Simulation summary

compound  space group  system  theory  result
Sc4Ir7Si6  Im-3m  r2SCAN structure  r2SCAN + SOC  Fermi velocity averaged over the Fermi surface 3.19 ×10⁵ m/s
CH3CHCH on the Al-terminated (110) surface of Al3Ta  -  -  rev-vdW-DF2  shortest interfacial C–Al bond, adsorbate C to surface Al 2.04 Å; C-H bond length of the adsorbed species 1.10 Å; largest C-C bond length inside the adsorbate 1.50 Å